DFT results

At the a tunnelling model on HSE06 + spin-orbit coupling level, the B-doped a-Ti0.50Si0.50/Si contact (sample 26, dopant on Si site 2 in plane 3, with 4 Si neighbors) shows a base-10 logarithm of the contact resistivity in Ω·cm² of -8.69.
According to a tunnelling model on r²SCAN (VASP, relaxed, spin orbit: False), In in a void of the film (site 1, with 1 Ti and 8 Si as neighbours) at a contact of amorphous Ti0.50Si0.50 on Si, sample 25 has a base-10 logarithm of the contact resistivity in Ω·cm² of -8.73.
According to a tunnelling model on HSE06 + spin-orbit coupling, the Ga_Si defect coordinated to 1 Ti and 3 Si at site 3 in plane 1 of Si/a-Ti0.33Si0.67 junction sample 4 has a base-10 logarithm of the contact resistivity in Ω·cm² of -8.93.
According to a tunnelling model on r²SCAN (VASP, relaxed, k points: 6), the As-doped a-Ti0.50Si0.50/Si contact (sample 11, dopant on Si site 1 in plane 4, with 4 Si neighbors) has a base-10 logarithm of the contact resistivity in Ω·cm² of -9.41.
According to a tunnelling model on r²SCAN (VASP, relaxed, spin orbit: False), the Sb_Si defect coordinated to 1 Ti and 4 Si at site 3 in plane 2 of Si/a-Ti0.50Si0.50 junction sample 17 has a base-10 logarithm of the contact resistivity in Ω·cm² of -9.30.